Simulation summary

UNp2TaN4 (space group P2/m) by r2SCAN => NN Ta–N separation 2.20 Å, NN U–N separation 2.34 Å, NN Np–N separation 2.42 Å
orthorhombic YCoRu (space group Imma) by r2SCAN => real part of the relative permittivity at 633 nm -5.6, imaginary relative permittivity (2nk) at 633 nm 29